Simulation summary

ClGdMoO4 (space group C2/m), (001) face, outermost layer Cl, subsurface Gd, 2 O, O and Mo, from the bulk band edges by HSE06 hybrid DFT → conduction band minimum below the vacuum level 5.4 eV
Ba2In2O6Sr (space group I4/mmm), (101) face, outermost layer InO, subsurface O, from the bulk band edges by HSE06 hybrid DFT → conduction band minimum below the vacuum level 2.7 eV